Simulation summary

Crystal & Space group & System & Theory & Remark & Defect formation enthalpy ΔH$_{f}$ [eV] \\
\hline
Al$_{3}$PAsSb & P3m1 & neutral arsenic vacancy defect (site 1 of 2), 48-atom cell, from the pure elements & DFT-r2SCAN & doubtful & 4.43 \\
2H-vanadium diselenide & - & neutral selenium self-interstitial, 24-atom cell, V-rich & N12 & doubtful: it includes the strain energy of another functional's geometry & 2.43 \\
silver gallium telluride & R3m & neutral gallium vacancy defect, 28-atom cell, from the pure elements & DFT-HSE06 & doubtful: it includes the strain energy of another functional's geometry & 1.51 \\
Hf5NbN6 & R32 & neutral Hf-on-Nb antisite, 48-atom cell, from the pure elements & MS-B86bl & doubtful: it includes the strain energy of another functional's geometry & -1.22 \\
AuCo$_{2}$Zr$_{2}$ & P4/mbm & neutral cobalt on the zirconium site, 30-atom cell, from the pure elements & MACE-MPA-0 (machine-learned potential) & - & 2.21 \\
V$_{4}$ZrHf & F$\bar{4}$3m & neutral vanadium vacancy defect, 24-atom cell, from the pure elements & PET-MAD-S 1.6 (machine-learned potential) & - & 2.15 \\
Y6RuSb2 & P-62m & neutral Ru interstitial, 27-atom cell, from the pure elements & MS1 & doubtful: it includes the strain energy of another functional's geometry & 0.53 \\
Al$_{5}$CoFe$_{4}$ & P4/mmm & neutral interstitial oxygen, 40-atom cell, from the pure elements & SOGGA & doubtful: it includes the strain energy of another functional's geometry & -0.72 \\
NiIr$_{2}$ScB & P4/mmm & neutral scandium vacancy defect, 30-atom cell, from the pure elements & DFT-PBEsol & - & 5.55 \\
NbZr$_{4}$N$_{5}$ & R$\bar{3}$m & neutral interstitial carbon, 30-atom cell, from the pure elements & DFT-PBEsol & - & 4.25 \\
LiSb3O8 & P21/c & neutral O interstitial, 48-atom cell, from the pure elements & DFT-HSE06 & doubtful: it includes the strain energy of another functional's geometry & 2.58 \\
SnAl$_{2}$Te & I$\bar{4}$2d & neutral tin vacancy defect, 32-atom cell, from the pure elements & vdW-DF3-opt1 & doubtful: it includes the strain energy of another functional's geometry & 2.44 \\
GaAgMgBa & R3m & neutral silver vacancy defect, 32-atom cell, from the pure elements & DFT-HSE06 & doubtful: it includes the strain energy of another functional's geometry & 0.64 \\
K2Pb2AsSb & P3m1 & neutral Sb vacancy, 24-atom cell, from the pure elements & BEEF-vdW & doubtful: it includes the strain energy of another functional's geometry & 1.23 \\
YBaSe$_{2}$F & P4/mmm & neutral interstitial oxygen, 30-atom cell, from the pure elements & DFT-PBEsol & - & -1.71 \\
Sc$_{8}$SiAs$_{3}$Te$_{4}$ & R$\bar{3}$m & neutral silicon on the tellurium site (site 2 of 2), 32-atom cell, from the pure elements & PET-OMat-S (machine-learned potential) & - & 1.49 \\
Al$_{6}$GaSb$_{7}$ & R3m & neutral gallium on the antimony site (site 2 of 7), 42-atom cell, from the pure elements & DFT-HSE06 & doubtful: it includes the strain energy of another functional's geometry & 2.62 \\
Ag2ZnSiTe4 & I-42m & neutral Ag vacancy, 32-atom cell, from the pure elements & DFT-PBEsol & - & 0.20 \\
AlMo$_{6}$Ti & C2/m & neutral interstitial carbon, 24-atom cell, from the pure elements & r2SCAN+D3(BJ)-ATM & - & 0.33 \\
Y$_{3}$Mg$_{2}$ & P4/mmm & neutral magnesium vacancy defect (site 1 of 2), 40-atom cell, Y-rich & DFT-HSE06 & doubtful: it includes the strain energy of another functional's geometry & 1.53 \\
SnY$_{2}$N & R$\bar{3}$m & neutral nitrogen vacancy defect, 28-atom cell, from the pure elements & vdW-DF-cx & doubtful: it includes the strain energy of another functional's geometry & 5.09 \\
Ga$_{6}$AsSb$_{5}$ & R3 & neutral antimony vacancy defect (site 2 of 3), 24-atom cell, from the pure elements & PET-OMAD-S (machine-learned potential) & - & 2.48 \\
Ga$_{4}$In$_{2}$As$_{5}$Sb & Pm & neutral arsenic vacancy defect (site 2 of 5), 48-atom cell, from the pure elements & DFT-r2SCAN & - & 2.80 \\
TlScFr$_{2}$Br$_{6}$ & Fm$\bar{3}$m & neutral thallium self-interstitial, 30-atom cell, from the pure elements & r2SCAN+D3(BJ)-ATM & - & 2.13 \\